Computed values

compound & space group & system & theory & volume [Å³ per atom] \\
\hline
MoRu4Co & R3 & +1.6% biaxial strain in the (0001) plane & r²SCAN+rVV10 & 13 \\
Mg6SSe2Te3 & Pm & +2.4% biaxial strain in the (100) plane & r2SCAN & 30 \\